Pt4CuAl3 (space group Fmmm) by r²SCAN → electronic density of states near the Fermi level (within about 0.2 eV) 0.197 states/eV per atom